a mean-field microkinetic model on rev-vdW-DF2 (worse than guessing on published processes) gives the MoI₄/SiH₄ thermal ALD process for MoSi₂ on Si-terminated hexagonal MoSi₂(101̄1) (doses: 10 Pa for 2 s then 100 Pa for 10 s, with 5 s purges) (remark: this model missed its lab check; growth from the precursor alone may be false; whether it grows is reversed if a metal atom can join or leave the film with one halogen; saturation is unsure, as dense layers rebuild the surface; self-limited growth, off the film's composition) a net Mo growth per cycle (100 °C) of 0.26 atoms/nm² and a net Si growth per cycle (100 °C) of 0.10 atoms/nm². a mean-field microkinetic model on r2SCAN+rVV10//rev-vdW-DF2 (worse than guessing on published processes) gives thermal ALD of Mo on Mo(110) from MoCp2Cl2, then O3, then H2 (doses: 10 Pa for 2 s then 100 Pa for 10 s then 100 Pa for 10 s, with 5 s purges) (remark: this model missed its lab check; the precursor already loosens a ligand as it lands; the model has no sink for the precursor's carbon, so any that stays limits growth; saturation is unsure, as dense layers rebuild the surface; no growth of Mo, with solid C favoured; that may be false, as this functional puts deposition too far uphill) a net Mo growth per cycle (100 °C) of 0.00 atoms/nm² and a net Mo growth per cycle (200 °C) of 0.00 atoms/nm².